MoSTe on BiITe; HSE06 with r2SCAN's spin-orbit shift; calculated band gap of BiITe: 1.17 eV; calculated band gap of MoSTe: 1.49 eV
monolayer SnO stacked on monolayer WSe$_{2}$; HSE06 with r2SCAN's spin-orbit shift; calculated band gap of WSe$_{2}$: 1.72 eV; calculated band gap of SnO: 3.96 eV
monolayer GaSe stacked on monolayer HfNI; HSE06 with r2SCAN's spin-orbit shift; calculated band gap of HfNI: 1.37 eV; calculated band gap of GaSe: 2.98 eV
monolayer PtTeS stacked on monolayer HfSeS; HSE06 with r2SCAN's spin-orbit shift; calculated band gap of HfSeS: 1.41 eV; calculated band gap of PtTeS: 1.23 eV
monolayer PdS$_{2}$ stacked on monolayer MgAl$_{2}$Se$_{4}$; HSE06 with r2SCAN's spin-orbit shift; calculated band gap of MgAl$_{2}$Se$_{4}$: 2.10 eV; calculated band gap of PdS$_{2}$: 2.21 eV
monolayer ZrSSe stacked on monolayer WSTe; HSE06 with r2SCAN's spin-orbit shift (remark: unreliable, as it has next to no gap); calculated band gap of WSTe: 1.65 eV; calculated band gap of ZrSSe: 1.38 eV
monolayer AlOCl stacked on monolayer W$_{0.5}$Mo$_{0.5}$S$_{2}$; HSE06 with r2SCAN's spin-orbit shift; calculated band gap of W0.5Mo0.5S2: 2.05 eV; calculated band gap of AlOCl: 7.51 eV
monolayer MgAl$_{2}$Se$_{4}$ stacked on monolayer SnS$_{2}$; HSE06 with r2SCAN's spin-orbit shift (remark: unreliable, as it has next to no gap); calculated band gap of SnS$_{2}$: 2.46 eV; calculated band gap of MgAl$_{2}$Se$_{4}$: 2.10 eV
GeS on SnS; HSE06 with r2SCAN's spin-orbit shift; calculated band gap of SnS: 2.13 eV; calculated band gap of GeS: 2.38 eV
monolayer MoS$_{2}$ stacked on monolayer ZrNCl; HSE06 with r2SCAN's spin-orbit shift; calculated band gap of ZrNCl: 2.88 eV; calculated band gap of MoS$_{2}$: 2.07 eV
monolayer HfSSe stacked on monolayer WS$_{2}$; HSE06 with r2SCAN's spin-orbit shift; calculated band gap of WS$_{2}$: 2.04 eV; calculated band gap of HfSSe: 1.41 eV
Mo0.25W0.75S2 on MoSTe; HSE06 with r2SCAN's spin-orbit shift; calculated band gap of MoSTe: 1.49 eV; calculated band gap of Mo$_{0.25}$W$_{0.75}$S$_{2}$: 2.05 eV